Computed values

According to DFT (r2SCAN), Sr incorporated on the C sublattice (Sr_C) in 4H-carborundum (at the 2a Wyckoff position with 4 Si nearest neighbours, average distance 1.89 Å) (remark: a lower state may be missing; the spin is unsure) has a number of unpaired electrons in the +1 charge state of 1 and a Sr site-projected magnetic moment inside the PAW augmentation sphere, defect charge +1 of 0.19 μ_B. At the DFT (r2SCAN) level, Ca incorporated on the Hf sublattice (Ca_Hf) in monoclinic hafnium dioxide shows a number of unpaired electrons in the 0 charge state of 0.0, a number of unpaired electrons in the -1 charge state of 1 and a number of unpaired electrons in the -2 charge state of 0.0. At the DFT (r2SCAN) level, Sr incorporated on the In sublattice (Sr_In) in IGZO (space group R3m) shows a number of unpaired electrons in the 0 charge state of 1 and a number of unpaired electrons in the -1 charge state of 0.0. At the DFT (r2SCAN) level, a C interstitial (Cᵢ) in YAG (yttrium aluminium garnet) (remark: the spin is unsure; a lower state may be missing) shows a number of unpaired electrons in the +4 charge state of 0.0, a number of unpaired electrons in the +2 charge state of 0.0, a number of unpaired electrons in the +1 charge state of 1, a number of unpaired electrons in the -1 charge state of 1, a number of unpaired electrons in the -2 charge state of 0.0 and a C site-projected magnetic moment inside the PAW augmentation sphere, defect charge +1 of 0.39 μ_B. According to r2SCAN+rVV10, Y incorporated on the Mo sublattice (Y_Mo) in 2H-molybdenum(IV) sulfide (space group P6₃/mmc) (remark: the spin is unsure) has a number of unpaired electrons in the 0 charge state of 1, a number of unpaired electrons in the -2 charge state of 1, a number of unpaired electrons in the -3 charge state of 0.0, an Y site-projected magnetic moment inside the PAW augmentation sphere, defect charge 0 of 0.06 μ_B and an Y site-projected magnetic moment inside the PAW augmentation sphere, defect charge -2 of 0.06 μ_B. According to DFT (r2SCAN), Mg incorporated on the Si sublattice (Mg_Si) in alpha-trisilicon tetranitride (space group P31c) (Wyckoff 6c, CN = 4 (N), d_avg = 1.73 Å) has a number of unpaired electrons in the -1 charge state of 1 and a number of unpaired electrons in the -2 charge state of 0.0. At the DFT (r2SCAN) level, Ta incorporated on the Si sublattice (Ta_Si) in zinc-blende Ge₀.₅Si₀.₅ (remark: the spin is unsure) shows a number of unpaired electrons in the +1 charge state of 0.0, a number of unpaired electrons in the 0 charge state of 1, a number of unpaired electrons in the -1 charge state of 0.0 and a Ta site-projected magnetic moment inside the PAW augmentation sphere, defect charge 0 of 0.39 μ_B.